First-principles data

Sr2ScRuO6 (C2/m), neutral Sc-on-Sr antisite, 30-atom cell by HLE17 (remark: not the ground state) -> total spin moment per cell 8 μ_B, largest local magnetic moment (spin contribution) 1.885 μ_B
trigonal Zr2HfS4Se2 (P-3m1), neutral missing Se atom, cell size N_atoms = 63 by LDA (remark: doubtful: the moment doesn't fit the electron count, so bands are partly filled on this k-mesh) -> total spin moment per cell 0.666 μ_B, largest local magnetic moment (spin contribution) 0.059 μ_B
PbN3Cl (P21/m), neutral N vacancy (site 1 of 3), 40-atom cell by r2SCAN -> total spin moment per cell 1 μ_B, largest local magnetic moment (spin contribution) 0.159 μ_B
rhombohedral Mn3PtS8 (manganese platinum sulfide) (R-3m), neutral missing S atom (next to 2 Mn and 1 Pt), cell size N_atoms = 24 by PBEsol0 -> total spin moment per cell 18 μ_B, largest local magnetic moment (spin contribution) 3.745 μ_B